Calculated properties

According to rev-vdW-DF2, SiHOCH(CH2N(CH3)2)(CH3)* dissociation to SiH* + dmap* over NiSi(111) (Ni/Si termination) (dmap: 1-dimethylamino-2-propoxide) (remark: this method missed its lab check; the surface itself rearranges; the saddle has no imaginary mode on a rigid slab; the barrier may be too low, as DFT didn't follow the whole path) has a transition-state energy relative to the adsorbed reactant of 0.02 eV. According to rev-vdW-DF2, the reaction CH3C(C)CH3* → CH3C(C)CH2* + H* on Al/Ni-terminated NiAl(110) (remark: this method missed its lab check; the surface itself rearranges) has a transition-state energy relative to the adsorbed reactant of 1.14 eV. At the r2SCAN+rVV10//rev-vdW-DF2 level, the decomposition of surface-bound CHNH to surface-bound CH and NH on silicon-terminated tetragonal MoSi2(112) (remark: the same calculation in rev-vdW-DF2 missed its lab check) shows a transition-state energy relative to the adsorbed reactant of 0.74 eV. According to rev-vdW-DF2, the reaction RhCp(CO)2* → Rh(CO)2* + (Cp)* on Rh(111) precovered with 10.2 O per nm² (surface cell area 1.57 nm²) (remark: this method missed its lab check on clean surfaces' barriers; the barrier may be far too high, as the path may not begin at the reactant's lowest pose; DFT didn't follow the whole path) has a transition-state energy relative to the adsorbed reactant of 2.61 eV and a transition-state level on the energy profile, with the gas-phase reactant as zero of 0.33 eV. At the r2SCAN+rVV10//rev-vdW-DF2 level, the elementary step SiHCH3* → CH3* + SiH* on Ni-terminated δ-phase Ni2Si(100) (b < a < c setting) (remark: the same calculation in rev-vdW-DF2 missed its lab check) shows a transition-state energy relative to the adsorbed reactant of 1.03 eV. At the rev-vdW-DF2 level, the reaction WOI* → WI* + O* on Si-terminated tetragonal WSi2(112) (remark: this method missed its lab check; the saddle has no imaginary mode on a rigid slab; the barrier may be too low, as DFT didn't follow the whole path) shows a transition-state energy relative to the adsorbed reactant of 1.15 eV. At the rev-vdW-DF2 level, the reaction AlH2(Me-amd)* → AlH2* + Me-amd* on Al-terminated θ-CuAl2(001) (Me-amd: N,N'-dimethylacetamidinate) (remark: this method missed its lab check; DFT didn't follow the whole path) shows a transition-state energy relative to the adsorbed reactant of 0.71 eV and a transition-state level on the energy profile, with the gas-phase reactant as zero of -1.47 eV. According to rev-vdW-DF2, dissociation of adsorbed SiFI2 into SiFI* and I* on Si-terminated C54 TiSi2(111) (remark: this method missed its lab check) has a transition-state energy relative to the adsorbed reactant of 0.09 eV. At the optB88-vdW//rev-vdW-DF2 level, the reaction Al(CH3)(Cp)* → Al(Cp)* + CH3* on Al-terminated Al3Ta(110) (remark: the same calculation in rev-vdW-DF2 missed its lab check) shows a transition-state energy relative to the adsorbed reactant of 0.48 eV. According to r2SCAN+rVV10//rev-vdW-DF2, the reaction Si2* → 2 Si* on Si-terminated PtSi(011) (axes b < a < c) (remark: the same calculation in rev-vdW-DF2 missed its lab check) has a transition-state energy relative to the adsorbed reactant of 0.58 eV. At the optB88-vdW//rev-vdW-DF2 level, the surface reaction CoI2_ads → CoI_ads + I_ads on CoSi(100), Co/Si termination (remark: the same calculation in rev-vdW-DF2 missed its lab check) shows a transition-state energy relative to the adsorbed reactant of 0.67 eV. At the optB88-vdW//rev-vdW-DF2 level, the dissociation of adsorbed SiCl3 into adsorbed SiCl2 and adsorbed Cl on the Ru/Si-terminated (110) surface of CsCl-type RuSi (remark: the same calculation in rev-vdW-DF2 missed its lab check; the saddle is mainly another motion than the bond's breaking) shows a transition-state energy relative to the adsorbed reactant of 0.80 eV. At the rev-vdW-DF2 level, the reaction Al(N(CH3)2)(CH3)* → Al(N(CH3)2)* + CH3* on Mo(321) (remark: this method missed its lab check) shows a transition-state energy relative to the adsorbed reactant of 0.12 eV. At the RPBE//rev-vdW-DF2 level, the dissociation of SiH2N(C(CH3)(NCH3))(CH3)* into Me-amd* and SiH2* on Si-terminated NiSi2(111) (Me-amd: N,N'-dimethylacetamidinate) shows a transition-state energy relative to the adsorbed reactant of 0.68 eV. According to RPBE//rev-vdW-DF2, the reaction CCHCH(C)O* → CCHCHC* + O* on Ir(211) has a transition-state energy relative to the adsorbed reactant of 0.43 eV. According to RPBE//rev-vdW-DF2, the fragmentation of surface-bound Al(N(CH3)2)(acac) into Al(N(CH3)2) and acetylacetonate adsorbates on Al3Sc(111) terminated by aluminum and scandium (acac: acetylacetonate) (remark: DFT didn't follow the whole path) has a transition-state energy relative to the adsorbed reactant of 1.34 eV.